Computed values

SnGe2 [Imma], (110) surface, 6.0 Å film, hydrogen-capped / PET-OMat-S (machine-learned potential) / surface formation energy with respect to the bulk and H$_2$ molecules 0.306 J/m^2
GeSi$_5$ [R32, no. 155], (10$\bar{1}$1)-oriented surface, 11.1 Å film, hydrogen-capped / SevenNet-l3i5 (machine-learned potential) / surface formation energy with respect to the bulk and H$_2$ molecules 0.333 J/m^2
Ge5Si [C2/m], (100) surface, 11.9 Å film, hydrogen-capped / PET-OMAD-S (machine-learned potential) / surface formation energy with respect to the bulk and H$_2$ molecules 0.280 J/m^2
SiSn [I2$_1$3, no. 199], (001)-oriented surface, 14.3 Å film, hydrogen-capped / PET-OMat-S (machine-learned potential) / surface formation energy with respect to the bulk and H$_2$ molecules 0.045 J/m^2